Relaxed structures from a DFT study of these cases:
- C on O's site with added H near the interface of amorphous SiO2 on amorphous InGaZnO4
- C on O's site near the interface of amorphous SiO2 on amorphous InGaZnO4

They can include metastable forms and reference structures, such as a clean host or a free molecule. Learned potentials proposed many of the starting structures, and made any amorphous part.

A periodic cell (CGa20HIn20O149Si35Zn20, charge +5), relaxed in r2SCAN:
246
Lattice="11 0 0 0 11 0 0 0 26.3236" pbc="T T T"
O 6.846 4.457 0.03
O 7.404 9.866 0.15
Si 9.046 9.891 0.257
O 6.641 1.804 0.458
O 4.597 3.677 0.538
Zn 0.343 5.547 0.499
O 1.394 7.363 0.495
Zn 8.73 2.015 0.596
O 2.156 2.591 0.609
In 5.258 5.727 0.741
Ga 6.124 0.088 0.77
O 2.204 10.561 0.846
O 9.403 5.847 0.945
O 9.393 0.237 1.136
O 9.603 8.664 1.185
O 6.298 7.511 1.327
Ga 0.369 8.295 1.714
Zn 2.997 3.934 1.877
In 2.131 1.166 2.101
O 1.033 4.599 2.097
In 8.236 7.05 2.06
O 9.018 3.014 2.214
Zn 5.199 8.736 2.513
O 4.399 5.312 2.643
O 3.301 8.245 2.614
O 5.905 10.62 2.553
Ga 10.692 3.434 2.787
O 0.683 9.711 2.897
O 0.397 1.74 3.067
O 10.87 7.121 3.082
In 10.152 0.14 3.183
O 5.91 2.676 3.248
Zn 7.783 2.442 3.517
O 3.008 2.729 3.464
O 3.171 0.107 3.586
Ga 2.432 9.478 3.59
Ga 5.653 4.428 3.729
O 8.11 8.464 3.651
O 7.182 5.545 3.751
Zn 0.884 5.628 3.83
Zn 3.879 6.815 3.781
Zn 7.313 10.176 3.91
In 4.942 1.039 4.085
O 8.505 0.742 4.255
O 10.491 4.333 4.405
O 5.26 8.059 4.535
In 9.894 7.974 4.687
O 2.452 6.109 4.877
Zn 6.897 7.232 5.073
Ga 2.497 2.432 5.179
H 0.393 9.824 5.238
In 8.669 4.805 5.286
O 4.884 4.593 5.436
O 2.222 9.143 5.438
O 10.429 9.895 5.369
O 6.234 10.875 5.391
O 7.412 3.143 5.523
O 1.25 1.062 5.803
O 8.611 6.805 5.832
O 3.988 1.597 5.898
Ga 1.936 7.464 6.141
Zn 5.253 9.255 6.118
O 0.162 7.184 6.173
In 7.75 1.169 6.397
O 2.016 3.696 6.442
Ga 3.303 5.06 6.382
C 0.304 1.42 6.638
Ga 5.817 3.675 6.791
In 2.264 10.511 7.135
Zn 10.68 3.221 7.173
O 6.449 8.068 7.18
O 9.548 4.79 7.295
O 3.032 6.643 7.34
O 0.061 0.558 7.536
Zn 10.399 9.545 7.458
O 4.302 10.158 7.541
O 6.098 1.974 7.567
Ga 10.092 6.567 7.581
O 8.497 10.579 7.594
Ga 4.552 1.016 7.678
O 6.74 5.014 7.707
O 4.133 4.07 7.906
O 8.82 2.397 7.993
Ga 7.713 8.969 8.153
O 1.268 9.057 8.222
O 2.769 1.276 8.333
O 9.347 8.114 8.277
Ga 2.494 3.138 8.433
Zn 5.867 6.713 8.482
Ga 8.071 4.024 8.617
O 0.443 6.205 8.844
O 0.708 3.364 8.893
Zn 9.268 0.858 9.049
In 2.312 7.058 9.343
O 4.378 7.708 9.463
O 4.987 0.652 9.694
Zn 4.968 4.303 9.774
Ga 10.866 4.721 9.813
O 7.027 9.255 9.845
O 6.749 3.375 9.906
O 9.005 5.007 9.934
In 4.883 9.583 9.97
Zn 1.046 9.681 10.103
Ga 6.434 1.59 10.191
O 3.34 3.115 10.22
O 10.427 10.755 10.282
O 6.298 6.174 10.442
O 3.508 5.656 10.524
O 8.036 0.831 10.657
In 3.072 1.186 10.847
O 2.893 10.146 10.824
O 1.431 8.059 11.104
Ga 7.974 5.947 11.22
In 8.549 9.737 11.254
O 9.931 2.785 11.444
O 0.683 5.077 11.398
Ga 4.769 6.77 11.356
Zn 2.53 4.301 11.528
Ga 10.663 1.11 11.652
O 8.979 7.432 11.714
O 1.346 1.721 11.935
O 6.011 2.05 12.005
In 8.013 2.821 12.109
O 4.831 8.55 12.059
In 0.224 6.941 12.392
O 7.518 4.775 12.609
Zn 0.062 3.902 12.839
In 2.735 9.005 12.808
O 3.684 1.18 12.902
O 9.938 10.895 12.87
O 4.515 5.778 13.056
O 7.646 9.527 13.119
Si 5.21 1.503 13.347
O 2.348 4.271 13.45
O 2.196 6.982 13.452
O 10.26 5.56 13.644
Zn 8.585 7.878 13.681
O 10.526 8.458 13.689
Ga 5.762 9.153 13.65
O 1.381 10.398 13.741
O 5.871 0.089 13.763
Si 3.062 5.678 13.925
In 1.928 1.666 14.031
In 5.951 4.533 14.032
Si 10.816 10.015 13.972
O 8.349 1.987 14.067
Zn 7.773 0.157 14.249
O 10.927 2.546 14.186
O 5.307 2.674 14.412
O 6.587 7.639 14.414
O 4.038 9.204 14.548
Si 9.542 2.583 15.043
Si 9.802 5.521 15.2
O 9.104 4.085 15.428
O 8.701 6.738 15.424
O 10.198 10.341 15.437
O 3.504 5.647 15.473
Si 7.044 6.786 15.74
O 6.487 5.31 15.762
O 2.19 1.978 15.963
O 0.074 5.702 16.137
Si 4.01 9.658 16.146
O 5.359 10.54 16.299
O 9.689 1.708 16.376
O 7.856 10.871 16.389
O 2.705 10.496 16.556
Si 9.473 0.136 16.655
O 4.373 3.698 16.999
Si 3.613 5.109 17.024
O 6.671 7.542 17.097
O 4.175 8.403 17.119
Si 2.458 0.995 17.201
Si 6.456 0.195 17.266
O 6.259 1.789 17.363
O 2.11 4.99 17.618
Si 0.588 5.542 17.664
Si 5.255 7.501 17.924
Si 4.933 2.54 17.964
O 4.531 6.065 17.962
O 3.775 1.408 18.062
O 9.929 10.752 18.127
O 1.219 0.975 18.231
O 0.55 7.039 18.281
O 10.586 4.552 18.473
O 6.479 10.518 18.719
Si 10.871 0.727 19.07
O 10.002 2.079 19.295
O 5.352 3.139 19.409
O 5.695 8.08 19.369
O 2.571 8.161 19.627
Si 1.131 7.416 19.734
Si 10.293 3.598 19.755
Si 5.858 9.613 19.916
O 3.078 3.989 20.35
O 4.343 10.006 20.353
O 0.184 0.023 20.475
O 1.329 6.026 20.518
O 0.134 8.392 20.555
O 0.604 3.512 20.681
Si 4.651 3.881 20.651
O 9.083 4.194 20.7
O 5.177 5.402 20.871
Si 3.299 8.891 20.888
Si 1.747 4.568 21.031
O 6.774 9.777 21.225
Si 0.555 9.736 21.371
O 2.138 9.644 21.729
O 4.026 7.727 21.778
O 4.874 3.054 22.029
Si 4.978 6.459 22.071
Si 8.757 3.994 22.267
O 6.476 6.964 22.413
O 7.45 3.099 22.501
O 1.914 4.714 22.626
Si 6.709 10.38 22.738
O 6.027 0.845 22.775
O 10.775 9.82 22.777
Si 6.04 2.433 22.944
O 10.056 3.362 22.99
O 8.489 5.405 23.17
O 8.866 8.051 23.165
O 8.262 10.622 23.182
Si 7.763 6.899 23.338
O 4.344 5.646 23.366
Si 9.402 9.552 23.532
O 5.972 9.373 23.743
Si 2.884 5.082 23.832
O 5.763 2.814 24.513
Si 10.518 3.286 24.531
O 0.742 2.264 24.74
O 2.965 3.711 24.714
O 2.221 6.317 24.691
O 7.342 6.867 24.938
O 3.013 0.924 25.052
O 10.795 4.795 25.13
O 2.669 9.08 25.111
O 9.712 9.724 25.137
Si 2.262 2.369 25.317
O 9.13 2.934 25.347
In 8.626 5.12 25.504
In 5.949 8.455 25.517
Si 2.603 7.548 25.663
Si 3.11 10.489 25.849
Si 5.907 3.122 26.075
O 4.174 7.24 26.103
O 4.717 10.236 26.263

A periodic cell (CGa20HIn20O149Si35Zn20, charge +5), relaxed in r2SCAN:
246
Lattice="11 0 0 0 11 0 0 0 26.3236" pbc="T T T"
O 6.839 4.436 0.014
Zn 0.797 5.584 0.111
O 7.421 9.811 0.188
Si 9.066 9.817 0.314
O 1.457 7.469 0.429
O 6.669 1.759 0.459
Zn 8.821 1.831 0.628
O 2.175 2.533 0.595
O 4.614 3.625 0.553
O 2.183 10.555 0.716
Ga 6.143 0.055 0.794
In 5.24 5.681 0.756
O 9.609 8.494 1.117
O 9.372 5.663 1.153
O 9.41 0.095 1.277
O 6.276 7.471 1.321
Ga 0.4 8.291 1.704
Zn 2.957 3.878 1.874
O 0.993 4.726 1.859
In 2.004 1.082 2.059
O 8.878 3.037 2.106
In 8.167 7.039 2.111
Ga 10.143 4.316 2.247
Zn 5.199 8.716 2.539
O 4.362 5.266 2.643
O 3.312 8.223 2.617
O 5.928 10.575 2.568
O 0.75 9.754 2.806
O 0.188 1.657 2.925
O 0.001 7.136 3.09
O 5.839 2.636 3.286
O 3.169 0.096 3.479
Zn 7.753 2.449 3.486
O 2.706 2.75 3.458
In 10.158 10.972 3.514
H 0.294 2.369 3.57
O 8.133 8.455 3.64
Ga 2.43 9.454 3.611
Ga 5.643 4.407 3.736
O 7.171 5.526 3.715
Zn 0.996 5.569 3.751
Zn 3.892 6.796 3.794
Zn 7.329 10.149 3.957
In 4.941 0.945 4.091
O 10.367 4.482 4.091
O 8.423 0.801 4.292
O 5.284 8.016 4.539
In 9.969 7.96 4.679
O 2.47 6.076 4.885
Zn 6.928 7.26 5.127
Ga 2.501 2.437 5.215
In 8.684 4.805 5.291
O 10.3 9.866 5.311
O 4.857 4.55 5.433
O 2.454 9.096 5.446
O 6.2 10.808 5.41
O 7.406 3.175 5.521
O 1.173 1.085 5.739
O 8.642 6.799 5.81
O 3.909 1.464 5.874
Zn 5.187 9.211 6.143
O 0.203 7.133 6.17
Ga 1.96 7.471 6.15
In 7.72 1.167 6.384
Ga 3.298 5.051 6.402
O 2.008 3.689 6.473
C 0.259 1.425 6.616
Ga 5.828 3.691 6.792
In 2.241 10.517 7.056
O 6.454 8.06 7.182
Zn 10.621 3.18 7.257
O 9.56 4.793 7.285
Zn 10.377 9.559 7.253
O 3.046 6.632 7.352
O 0.044 0.554 7.508
O 6.058 1.972 7.508
Ga 10.116 6.577 7.58
O 4.288 10.141 7.597
O 8.449 10.617 7.618
Ga 4.531 1.002 7.697
O 6.742 5.029 7.708
O 4.128 4.053 7.911
O 8.793 2.403 8.021
Ga 7.725 8.978 8.141
O 9.376 8.152 8.222
O 1.271 9.052 8.159
O 2.742 1.268 8.312
Ga 2.474 3.127 8.44
Zn 5.879 6.719 8.501
Ga 8.048 4.028 8.636
O 0.688 3.346 8.926
O 0.439 6.197 8.863
Zn 9.242 0.833 9.052
In 2.312 7.053 9.343
O 4.379 7.696 9.478
O 4.981 0.677 9.703
Zn 4.938 4.297 9.776
Ga 10.857 4.719 9.834
O 7.022 9.251 9.834
O 6.71 3.376 9.892
O 8.996 5.002 9.942
In 4.863 9.595 9.915
Zn 1.026 9.665 10.031
Ga 6.427 1.598 10.231
O 3.311 3.106 10.225
O 10.418 10.755 10.294
O 3.512 5.648 10.532
O 6.306 6.184 10.455
O 8.03 0.84 10.688
O 2.878 10.143 10.8
In 3.057 1.178 10.857
O 1.418 8.066 11.089
Ga 7.973 5.942 11.234
In 8.541 9.731 11.244
O 0.68 5.079 11.413
Ga 4.771 6.782 11.354
O 9.938 2.788 11.471
Zn 2.526 4.303 11.538
Ga 10.662 1.104 11.658
O 8.983 7.426 11.719
O 1.343 1.714 11.958
O 6.013 2.071 12.035
In 8.029 2.812 12.149
O 4.825 8.563 12.058
In 0.223 6.948 12.394
O 7.52 4.769 12.622
In 2.737 9.016 12.787
O 3.688 1.163 12.911
Zn 0.083 3.903 12.866
O 9.936 10.906 12.896
O 4.516 5.792 13.063
O 7.646 9.529 13.111
Si 5.208 1.504 13.368
O 2.347 4.287 13.458
O 2.197 6.998 13.452
Ga 5.761 9.159 13.644
O 10.271 5.563 13.661
Zn 8.584 7.881 13.682
O 10.523 8.46 13.697
O 5.885 0.096 13.782
O 1.383 10.393 13.752
Si 3.063 5.694 13.93
In 1.926 1.638 14.046
In 5.939 4.531 14.031
Si 10.817 10.015 13.985
O 8.354 1.991 14.106
Zn 7.793 0.151 14.248
O 10.937 2.548 14.215
O 5.286 2.677 14.433
O 6.591 7.649 14.417
O 4.042 9.215 14.55
Si 9.555 2.587 15.073
Si 9.809 5.528 15.214
O 8.702 6.741 15.428
O 9.121 4.091 15.457
O 3.503 5.654 15.481
O 10.211 10.341 15.457
Si 7.046 6.789 15.737
O 6.485 5.314 15.757
O 2.203 1.977 15.975
Si 4.019 9.66 16.148
O 0.076 5.722 16.158
O 5.367 10.542 16.317
O 9.704 1.708 16.405
O 7.868 10.872 16.407
O 2.716 10.497 16.57
Si 9.485 0.134 16.675
O 4.38 3.703 17.015
Si 3.62 5.115 17.03
O 6.678 7.54 17.099
O 4.182 8.401 17.12
Si 2.472 0.994 17.212
Si 6.467 0.198 17.279
O 6.268 1.793 17.383
O 2.119 4.998 17.632
Si 0.598 5.55 17.678
Si 5.263 7.502 17.924
Si 4.941 2.545 17.978
O 4.538 6.067 17.973
O 3.784 1.413 18.079
O 9.943 10.749 18.149
O 1.236 0.97 18.248
O 0.561 7.042 18.31
O 10.605 4.554 18.491
O 6.495 10.523 18.735
Si 10.89 0.722 19.088
O 10.026 2.076 19.316
O 5.356 3.146 19.427
O 5.704 8.079 19.371
O 2.589 8.149 19.657
Si 10.315 3.596 19.769
Si 1.139 7.425 19.761
Si 5.876 9.608 19.923
O 3.103 4.048 20.377
O 4.363 10.005 20.369
O 0.21 0.032 20.501
O 1.315 6.044 20.569
O 0.147 8.409 20.577
O 0.626 3.518 20.702
Si 4.673 3.89 20.675
O 9.1 4.186 20.712
O 5.243 5.394 20.922
Si 3.325 8.887 20.907
Si 1.755 4.586 21.053
O 6.793 9.747 21.236
Si 0.58 9.746 21.399
O 4.073 7.729 21.796
O 2.164 9.637 21.753
O 4.86 3.042 22.049
Si 5.024 6.465 22.104
Si 8.756 3.972 22.271
O 7.43 3.104 22.496
O 6.511 6.952 22.512
O 1.917 4.718 22.657
Si 6.739 10.363 22.745
O 6.047 0.825 22.761
O 10.811 9.828 22.814
Si 6.037 2.412 22.949
O 10.026 3.278 22.995
O 8.534 5.377 23.183
O 8.919 8.044 23.201
O 8.292 10.613 23.182
O 4.349 5.665 23.393
Si 7.837 6.873 23.386
Si 9.435 9.557 23.567
Si 2.916 5.056 23.843
O 6.013 9.365 23.767
O 5.773 2.774 24.523
Si 10.52 3.228 24.521
O 0.786 2.262 24.71
O 2.992 3.704 24.737
O 2.225 6.25 24.786
O 3.082 0.929 24.982
O 7.467 6.84 25.003
O 2.774 9.083 24.998
O 10.75 4.78 25.077
O 9.723 9.754 25.174
Si 2.301 2.338 25.304
O 9.195 2.871 25.423
In 6.007 8.431 25.532
In 8.648 5.054 25.572
Si 2.682 7.594 25.627
Si 3.162 10.494 25.781
Si 5.928 3.072 26.088
O 4.229 7.222 26.054
O 4.745 10.226 26.256

A periodic cell (CGa20HIn20O149Si35Zn20, charge +4, net moment 1 μB), relaxed in r2SCAN:
246
Lattice="11 0 0 0 11 0 0 0 26.3236" pbc="T T T"
O 6.88 4.483 0.039
O 4.676 10.237 -0.001
O 7.516 9.92 0.163
Si 9.181 10.09 0.201
O 6.663 1.84 0.427
O 1.504 7.418 0.387
O 4.61 3.711 0.476
Zn 0.422 5.704 0.457
Zn 8.796 2.103 0.628
O 2.161 2.364 0.604
O 1.983 10.258 0.628
Ga 6.174 0.113 0.741
In 5.342 5.76 0.805
O 9.555 0.423 0.999
O 9.494 5.965 0.971
O 9.857 8.868 1.083
O 6.35 7.607 1.282
Ga 0.715 8.72 1.517
Zn 3.092 3.761 1.796
In 8.4 7.436 1.817
In 2.005 0.876 2.013
O 1.172 4.601 1.993
O 9.194 3.08 2.271
Zn 5.182 8.855 2.504
O 6.011 10.67 2.517
O 4.443 5.295 2.64
O 3.299 8.217 2.581
Ga 10.852 3.523 2.822
O 0.859 10.086 2.916
O 0.302 7.519 2.992
O 3.239 2.545 3.322
O 6.042 2.68 3.283
O 3.334 10.947 3.321
O 0.681 1.909 3.46
Zn 7.902 2.461 3.512
Zn 1.103 5.874 3.518
O 8.213 8.518 3.591
Ga 5.668 4.412 3.734
Ga 2.484 9.399 3.691
Zn 4.005 6.835 3.772
O 7.141 5.53 3.898
Zn 7.415 10.255 3.867
In 10.495 0.243 4.038
In 4.896 1.094 4.02
O 8.567 0.834 4.376
O 10.686 4.575 4.363
O 5.327 8.134 4.459
In 10.054 8.011 4.598
Ga 2.248 2.216 4.843
O 2.545 6.121 4.823
Zn 6.986 7.3 4.972
In 8.762 4.878 5.192
O 6.206 10.914 5.311
H 0.964 4.161 5.393
O 4.797 4.45 5.42
O 2.497 9.071 5.504
O 10.4 9.806 5.503
O 7.526 3.197 5.583
O 3.605 1.322 5.803
O 8.715 6.878 5.783
O 0.996 0.974 5.943
O 1.743 3.729 5.856
O 0.227 7.122 6.147
Ga 1.994 7.41 6.122
Zn 5.226 9.316 6.069
Ga 3.205 4.925 6.324
In 7.653 1.147 6.416
Ga 5.965 3.706 6.62
C 0.129 1.382 6.842
O 6.405 8.055 7.099
In 2.235 10.48 7.094
Zn 10.366 3.126 7.335
O 9.403 4.804 7.309
O 2.991 6.499 7.345
O 5.914 2.024 7.382
Zn 10.408 9.495 7.408
Ga 10.027 6.594 7.49
Ga 4.37 1.117 7.616
O 4.314 10.214 7.582
O 8.387 10.62 7.65
O 10.919 0.565 7.781
O 3.706 3.885 7.845
O 6.5 4.991 7.83
O 8.633 2.395 8.13
Ga 7.665 8.961 8.071
O 9.305 8.128 8.279
O 1.276 9.045 8.254
O 2.626 1.221 8.388
Zn 5.769 6.79 8.466
Ga 2.313 3.028 8.71
Ga 7.902 4.034 8.703
O 0.334 6.224 8.83
O 0.548 3.378 8.917
Zn 9.143 0.798 9.134
In 2.233 7.041 9.301
O 4.281 7.723 9.452
Zn 4.823 4.27 9.611
O 4.894 0.726 9.727
Ga 10.761 4.787 9.826
O 6.912 9.219 9.752
In 4.785 9.636 9.81
O 6.566 3.355 9.924
O 8.901 4.944 10.008
Zn 0.982 9.648 10.127
Ga 6.35 1.577 10.32
O 3.245 3.066 10.356
O 6.276 6.262 10.429
O 3.499 5.623 10.462
O 10.319 10.648 10.456
O 7.946 0.789 10.742
O 2.837 10.108 10.843
In 3.049 1.127 10.982
O 1.396 8.006 11.112
In 8.444 9.59 11.137
Ga 7.891 5.955 11.249
Ga 4.727 6.794 11.309
O 0.633 5.062 11.399
O 9.887 2.719 11.529
Zn 2.518 4.375 11.578
O 8.955 7.402 11.71
Ga 10.57 1.029 11.782
O 1.281 1.614 12.019
O 5.968 2.073 12.114
O 4.791 8.546 12.066
In 7.979 2.855 12.182
In 0.184 6.922 12.417
O 7.429 4.795 12.641
In 2.727 8.977 12.802
Zn 0.064 3.864 12.857
O 3.672 1.095 13.013
O 4.442 5.792 13.042
O 7.609 9.498 13.027
O 9.89 10.972 13.165
Si 5.191 1.479 13.454
O 2.281 4.309 13.479
O 2.135 7.003 13.517
Ga 5.746 9.158 13.635
O 10.213 5.519 13.655
Zn 8.545 7.876 13.677
O 10.468 8.437 13.705
O 5.921 0.088 13.837
O 1.364 10.323 13.806
In 5.844 4.526 14.038
Si 3.015 5.7 13.951
Zn 7.881 0.153 14.101
In 1.859 1.554 14.092
O 8.301 2.05 14.139
Si 10.805 9.96 14.1
O 10.921 2.561 14.256
O 6.597 7.664 14.433
O 5.234 2.67 14.499
O 4.035 9.198 14.563
Si 9.533 2.577 15.103
Si 9.797 5.508 15.223
O 8.694 6.721 15.445
O 9.135 4.076 15.547
O 3.518 5.636 15.483
O 10.285 10.187 15.618
O 6.466 5.306 15.741
Si 7.041 6.774 15.74
O 2.224 1.96 15.987
O 0.096 5.736 16.121
Si 4.01 9.632 16.161
O 5.35 10.513 16.336
O 9.703 1.628 16.383
O 7.87 10.812 16.406
O 2.71 10.472 16.593
Si 9.473 0.065 16.711
O 4.381 3.676 17.008
Si 3.625 5.088 17.03
O 6.673 7.513 17.109
O 4.171 8.366 17.126
Si 2.471 0.976 17.226
Si 6.477 0.161 17.265
O 6.269 1.757 17.364
O 2.118 4.968 17.611
Si 0.604 5.537 17.643
Si 5.258 7.475 17.932
Si 4.95 2.516 17.963
O 4.538 6.037 17.98
O 3.779 1.399 18.097
O 1.208 0.966 18.226
O 9.897 10.744 18.213
O 0.584 7.02 18.29
O 10.597 4.548 18.444
O 6.496 10.5 18.732
Si 10.873 0.734 19.09
O 10.003 2.086 19.303
O 5.386 3.137 19.395
O 5.706 8.056 19.375
O 2.614 8.091 19.649
Si 10.325 3.604 19.738
Si 1.15 7.397 19.746
Si 5.873 9.59 19.917
O 3.135 4.082 20.32
O 4.356 9.969 20.358
O 0.248 0.061 20.495
O 0.163 8.424 20.51
O 0.666 3.489 20.62
Si 4.702 3.901 20.631
O 1.289 6.027 20.583
O 9.143 4.229 20.693
O 5.288 5.398 20.877
Si 3.335 8.838 20.903
Si 1.775 4.562 21.022
O 6.771 9.748 21.237
Si 0.604 9.745 21.351
O 2.177 9.61 21.727
O 4.052 7.678 21.809
O 4.888 3.051 21.999
Si 5.019 6.417 22.1
Si 8.794 4.029 22.256
O 7.471 3.143 22.453
O 6.478 6.974 22.51
O 1.944 4.612 22.62
O 6.065 0.874 22.743
O 10.828 9.823 22.748
Si 6.75 10.411 22.726
Si 6.075 2.463 22.915
O 10.083 3.378 22.982
O 8.544 5.438 23.142
O 8.886 8.097 23.11
O 8.317 10.675 23.08
O 4.375 5.533 23.34
Si 7.827 6.918 23.348
Si 9.435 9.596 23.476
Si 2.932 4.939 23.825
O 6.044 9.451 23.798
O 5.805 2.857 24.479
Si 10.514 3.312 24.535
O 2.967 3.552 24.692
O 2.295 6.168 24.7
O 0.687 2.228 24.752
O 2.828 8.952 24.918
O 2.932 0.781 24.993
O 7.474 6.906 24.963
O 10.834 4.806 25.145
O 9.747 9.81 25.052
Si 2.218 2.236 25.294
O 9.104 3.012 25.333
In 6.032 8.474 25.54
In 8.683 5.163 25.568
Si 2.717 7.457 25.572
Si 3.097 10.339 25.745
Si 5.939 3.154 26.047
O 4.281 7.183 26.026

A periodic cell (CGa20HIn20O149Si35Zn20, charge +5), relaxed in r2SCAN:
246
Lattice="11 0 0 0 11 0 0 0 26.3236" pbc="T T T"
O 6.801 4.524 0.051
Si 9.185 10.055 0.139
O 7.51 9.998 0.17
Zn 8.85 2.029 0.405
O 6.647 1.873 0.545
Zn 0.377 5.688 0.464
O 1.461 7.393 0.467
O 2.086 2.388 0.617
O 4.575 3.663 0.614
O 1.845 10.177 0.6
Ga 6.098 0.123 0.697
O 9.754 0.432 0.747
In 5.272 5.756 0.87
O 9.434 5.986 0.949
O 9.776 8.887 1.141
O 6.322 7.627 1.285
Ga 0.604 8.628 1.617
In 1.406 0.807 1.767
In 8.366 7.427 1.849
O 9.06 3.215 1.948
Zn 2.97 3.662 1.915
O 1.079 4.646 2.05
Zn 5.173 8.858 2.504
O 5.893 10.734 2.486
O 3.238 8.393 2.594
Ga 10.655 3.607 2.733
O 4.433 5.356 2.726
Zn 7.804 2.442 3.037
O 0.07 7.431 3.037
O 0.656 10.029 3.013
O 3.026 0.284 3.12
O 0.39 1.96 3.151
O 8.087 8.55 3.591
Ga 2.439 9.654 3.628
O 3.329 2.882 3.66
Zn 0.926 5.815 3.67
Zn 3.864 6.932 3.724
O 6.14 2.712 3.831
Zn 7.355 10.32 3.787
In 4.702 1.147 3.944
Ga 5.567 4.473 3.903
O 7.103 5.545 3.96
O 8.458 0.996 4.23
In 10.52 0.456 4.324
O 10.436 4.54 4.348
O 5.243 8.155 4.455
In 9.941 8.209 4.601
O 2.424 6.283 4.84
Ga 2.261 2.302 5.039
Zn 6.909 7.375 5.051
O 6.038 10.912 5.17
In 8.61 4.912 5.278
O 2.465 9.282 5.441
O 4.886 4.757 5.593
O 9.866 10.004 5.634
O 0.994 1.084 5.659
O 8.689 6.955 5.822
O 3.623 1.271 5.92
O 1.866 3.843 6.009
In 7.299 1.315 6.071
Ga 1.962 7.644 6.098
Zn 5.054 9.354 6.058
O 0.167 7.521 6.204
Ga 3.19 5.125 6.305
O 7.68 3.377 6.415
H 10.217 2.087 6.632
Zn 0.314 4.288 6.882
In 2.144 10.844 6.941
O 6.387 8.209 7.045
Ga 5.655 3.921 7.084
O 9.622 5.005 7.3
O 2.859 6.682 7.349
Zn 10.553 9.632 7.387
O 5.799 2.09 7.456
Ga 9.894 6.92 7.474
O 4.182 10.164 7.625
C 10.068 1.777 7.673
O 7.609 0.142 7.846
Ga 4.37 1.014 7.773
O 3.911 4.197 7.859
O 6.665 5.241 7.901
Ga 7.529 9.253 8.038
O 10.599 0.726 8.092
O 9.21 8.511 8.227
O 1.277 9.435 8.239
Ga 8.123 4.143 8.399
Zn 5.771 6.846 8.433
O 2.677 1.424 8.537
O 9.364 2.469 8.463
Ga 2.638 3.275 8.781
O 0.89 3.822 8.752
O 0.235 6.588 8.833
Ga 6.829 1.183 9.279
In 2.256 7.134 9.356
O 4.386 7.647 9.48
O 5.084 0.687 9.671
O 7.059 3.021 9.657
Ga 10.815 5.03 9.698
O 6.901 9.084 9.777
O 8.964 4.972 9.885
In 4.801 9.594 9.906
Zn 9.711 1.085 9.99
Zn 1.07 9.76 10.18
O 3.527 3.208 10.458
Zn 5.427 3.835 10.537
O 7.92 0.597 10.688
O 6.119 5.749 10.659
O 3.146 5.852 10.736
O 2.943 10.186 10.874
O 10.478 10.557 10.933
In 3.193 1.213 10.983
In 8.486 9.46 11.141
Ga 7.912 5.779 11.244
O 1.413 8.098 11.152
O 0.504 5.035 11.387
Ga 4.661 6.685 11.382
O 9.869 2.364 11.501
Zn 2.372 4.349 11.602
O 8.858 7.303 11.684
In 7.841 2.445 11.935
O 1.431 1.837 12.011
O 4.823 8.476 12.046
O 5.756 2.398 12.064
Ga 10.866 0.967 12.403
In 0.336 6.901 12.497
Zn 10.568 3.876 12.635
O 7.691 4.486 12.563
In 2.772 9.017 12.82
O 7.655 9.435 13.041
O 3.654 1.123 13.064
O 4.587 5.677 13.118
Si 5.185 1.546 13.398
O 5.997 0.155 13.548
O 2.398 4.282 13.543
O 2.277 6.959 13.506
O 9.852 10.932 13.545
Ga 5.814 9.131 13.572
O 10.236 5.515 13.662
Zn 8.544 7.769 13.663
O 10.444 8.329 13.744
O 1.298 10.238 13.688
O 10.871 2.501 14.011
In 6.099 4.349 13.991
Si 3.167 5.679 14.001
O 8.244 2.041 14.066
In 2.131 2.224 14.104
Zn 7.871 0.095 14.193
Si 10.841 9.811 14.256
O 6.619 7.611 14.424
O 4.132 9.238 14.515
O 5.191 2.626 14.572
Si 9.531 2.491 14.991
Si 9.831 5.456 15.239
O 9.229 3.985 15.521
O 8.7 6.632 15.466
O 3.518 5.67 15.559
O 6.477 5.241 15.712
Si 7.043 6.714 15.734
O 10.424 9.931 15.822
O 2.096 2.09 16.063
O 0.135 5.717 16.117
Si 4.095 9.725 16.101
O 9.838 1.492 16.204
O 5.445 10.614 16.213
O 7.935 10.814 16.384
O 2.78 10.577 16.456
Si 9.562 10.979 16.713
O 4.421 3.725 17.085
Si 3.632 5.117 17.096
O 6.681 7.46 17.1
O 4.259 8.497 17.117
Si 6.534 0.2 17.241
Si 2.471 1.017 17.194
O 6.32 1.792 17.396
O 2.121 4.961 17.666
Si 0.617 5.558 17.654
Si 5.276 7.528 17.93
O 3.803 1.405 18.047
Si 4.978 2.524 17.996
O 4.498 6.125 18.017
O 1.241 0.89 18.229
O 0.612 7.051 18.273
O 9.873 10.784 18.259
O 10.562 4.616 18.448
O 6.499 10.503 18.687
Si 10.892 0.759 19.098
O 10.045 2.132 19.247
O 5.741 8.088 19.376
O 5.369 3.086 19.466
O 2.627 8.167 19.614
Si 10.293 3.649 19.721
Si 1.178 7.445 19.725
Si 5.893 9.623 19.91
O 3.104 4.034 20.375
O 4.381 10.007 20.361
O 0.236 0.118 20.527
O 0.18 8.467 20.483
O 0.614 3.573 20.631
O 1.358 6.086 20.578
Si 4.672 3.872 20.683
O 9.062 4.212 20.657
O 5.236 5.383 20.895
Si 3.339 8.888 20.887
Si 1.757 4.601 21.039
O 6.79 9.8 21.232
Si 0.607 9.781 21.344
O 2.183 9.66 21.716
O 4.022 7.702 21.787
O 4.866 3.059 22.077
Si 4.969 6.432 22.091
Si 8.753 4.029 22.23
O 7.454 3.126 22.5
O 6.429 6.983 22.492
O 1.897 4.648 22.648
O 10.821 9.814 22.742
Si 6.749 10.413 22.742
O 6.054 0.869 22.803
O 10.094 3.431 22.913
Si 6.058 2.457 22.974
O 8.854 8.07 22.985
O 8.491 5.431 23.12
O 8.314 10.658 23.129
Si 7.791 6.917 23.3
O 4.324 5.579 23.358
Si 9.42 9.534 23.432
Si 2.898 4.957 23.846
O 6.032 9.437 23.799
Si 10.484 3.365 24.47
O 5.78 2.815 24.558
O 0.647 2.279 24.746
O 2.965 3.56 24.709
O 2.253 6.145 24.775
O 7.461 6.934 24.927
O 2.779 8.921 24.944
O 2.842 0.776 25.044
O 9.702 9.58 25.029
O 10.775 4.833 25.145
O 9.027 3.055 25.19
Si 2.176 2.266 25.302
In 5.999 8.454 25.53
In 8.617 5.178 25.552
Si 2.665 7.444 25.633
Si 3.016 10.318 25.763
Si 5.891 3.164 26.115
O 4.233 7.184 26.093
O 4.611 10.226 26.31
